Calculated properties

Calculations on Ge3As4 (P-43m) (at the lattice parameters of Sn3As4) with mBEEF (remark: doubtful: the gap is so narrow that the bands may be crossed or inverted) yield a calculated band gap of 0.08 eV.

With WC, we obtain for Li6YLuAs4 (C2/m) ((100) biaxial strain, ε = +1%) (remark: doubtful: the gap is so narrow that the bands may be crossed or inverted) a calculated band gap of 0.10 eV.

With r²SCAN+rVV10, we obtain for MoCr7 (I4/mmm) a calculated band gap of 0.00 eV.

Calculations on Zr6Si2Al (P-62m) with LDA yield a calculated band gap of 0.00 eV.